First-principles data

AgAlP2Se6 [C2], holes / r2SCAN with spin–orbit coupling / (S²σ/τ)_max at T = 300 K: 13 ×10¹⁰ W/(m K² s) / (S²σ/τ)_max at T = 600 K: 21 ×10¹⁰ W/(m K² s) / (S²σ/τ)_max at T = 900 K: 27 ×10¹⁰ W/(m K² s)
SrMgCr2O8 [P-3m1], holes / r2SCAN with spin–orbit coupling / (S²σ/τ)_max at T = 300 K: 8.2 ×10¹⁰ W/(m K² s) / (S²σ/τ)_max at T = 600 K: 18 ×10¹⁰ W/(m K² s) / (S²σ/τ)_max at T = 900 K: 27 ×10¹⁰ W/(m K² s)